Simulation summary

- rock salt MgO, H_i–H_i complex, charge -1, spin 1/2, about D2h symmetry, nucleus: Mg with 1 H at 2.04 Å and 6 O at 2.04 to 2.19 Å, 2.04 Å from the atom with the most spin, mean of 4 alike: DD-PBE0 on HSE06 geometries (remark: this charge is never the stable one) magnesium-25 quadrupole coupling constant eQV_zz/h -4.38 MHz, Voronoi spin population of the atom 0.011 electrons